## rock-salt MgO, nitrogen–boron defect pair (N_O–B_Mg), charge +1, spin 1/2, about Cs symmetry, nucleus: Mg with 5 O at 2.04 to 2.13 Å and 1 N at 2.25 Å, 2.25 Å from the atom with the most spin, mean of 2 alike
HSE06 results
remark: this charge is never the stable one; the isotropic part lacks core polarization
isotropic HFCC of magnesium-25: 1.72 MHz
axial component b of the ²⁵Mg hyperfine tensor (A∥ = A_iso + 2b): -0.66 MHz